First-principles data

| formula | symmetry | system | measured | theory | remark | result |
|---|---|---|---|---|---|---|
| RuIrSi₂ | P4/mmm | (110) surface, 10.5-Å-thick slab | - | DFT-r2SCAN | - | work function Φ 4.8 eV |
| AgCu2Sn | P21/m | (010) surface, 6.5 Å film | - | DFT-r2SCAN | - | DOS within ~0.2 eV of E_F 0.311 states/eV per atom |
| CdTeMoO₆ | P-42₁m | - | band gap = 3.59 eV (tetragonal) | rev-vdW-DF2 | - | theoretical minimum direct energy gap 3.160 eV |
| TaMoCo₆ | P4/mmm | neutral Mo vacancy, simulation box of 32 atoms | - | r2SCAN+rVV10 | doubtful | DOS within ~0.4 eV of E_F 0.746 states/eV per atom; spin polarization around the Fermi energy -62.03 %; total spin moment m_s of the cell 16.98 μB; largest local magnetic moment (spin contribution) 1.303 μB |
| Sc3AlIn2N6 | C2/m | - | - | MACE-MPA-0 (machine-learned potential) | - | polycrystalline transverse sound velocity 4.468 km/s; Debye characteristic temperature from elastic data 654.8 K |
| ordered Hf₀.₅Ti₀.₅C | R-3m | Nb substituting for Hf, 25% Nb-doped | - | rSCAN | - | DOS within ~0.4 eV of E_F 0.169 states/eV per atom |
| Ni₄Mn₃Al | Im-3m | - | - | DFT-PBE | - | DOS within ~0.4 eV of E_F 0.747 states/eV per atom; spin polarization around the Fermi energy -34.19 %; largest local magnetic moment (spin contribution) 3.354 μB |
| C15 TiCo₂ | Fd-3m | neutral antisite Ti on the Co sublattice, simulation box of 24 atoms | - | DFT-r2SCAN | - | DOS within ~0.4 eV of E_F 1.240 states/eV per atom |